Calculations on the reaction HI* → H* + I* on Mo(321) with harmonic transition-state theory on RPBE//rev-vdW-DF2 (remark: the saddle is mainly another motion than the bond's breaking) yield a log10 of the forward rate constant in s⁻¹ (200 °C) of 11.3, a log10 of the forward rate constant in s⁻¹ (300 °C) of 11.5, a log10 of the forward rate constant in s⁻¹ (400 °C) of 11.6, a log10 of the backward rate constant in s⁻¹ (300 °C, per site at unit coverages) of -9.6 and a log10 of the reaction probability per collision from the gas (300 °C) of -0.4.

Calculations on the reaction Ru(C6H6)(chd)* → Ru(chd)* + C6H6* on Ru(0001) precovered with 5.0 O per nm² (1.59 nm² cell, chd: 1,3-cyclohexadiene) with harmonic transition-state theory on r2SCAN+rVV10//rev-vdW-DF2 (remark: the same calculation in rev-vdW-DF2 missed its lab check on clean surfaces' barriers; DFT didn't follow the whole path; the saddle is mainly another motion than the bond's breaking; may be too fast, as any rise to the separated fragments isn't counted) yield a log10 of the forward rate constant in s⁻¹ (200 °C) of 0.0, a log10 of the forward rate constant in s⁻¹ (300 °C) of 2.1 and a log10 of the forward rate constant in s⁻¹ (400 °C) of 3.6.